Simulation summary

Task: estimate the r2SCAN+rVV10 result for Ba8AsP3Br4 (space group R-3m).
Answer: average atomic basin volume of barium from Bader analysis 30.0 Å^3, average atomic basin volume of arsenic from Bader analysis 46.3 Å^3, average atomic basin volume of phosphorus from Bader analysis 43.9 Å^3 and average atomic basin volume of bromine from Bader analysis 44.1 Å^3

Task: estimate the r²SCAN result for ZrSe (space group P63/mmc).
Answer: Zr 4d PDOS per atom integrated over occupied states 3.2, DOS-weighted average of E − EF over occupied Zr 4d states -2.88 eV, Se 4p PDOS per atom integrated over occupied states 4.4 and DOS-weighted average of E − EF over occupied Se 4p states -5.10 eV

Task: estimate the r2SCAN+rVV10 result for cesium silver oxide (CsAgO) (space group I4/mmm).
Answer: compression modulus 27 GPa

Q: What does r2SCAN+rVV10 give for C5H4N2O3S2 (space group P-1)?
A: The N 2p PDOS per atom integrated over occupied states is 4.1, the nitrogen 2p band centre (filled states only, valence band top at zero) is -5.62 eV, the S 3p PDOS per atom integrated over occupied states is 3.8 and the sulfur 3p band centre (filled states only, valence band top at zero) is -3.65 eV.